Computed values

## Co5InSe8 in C2/m
DFT (r2SCAN) results
net magnetic moment: 0.00 μB/atom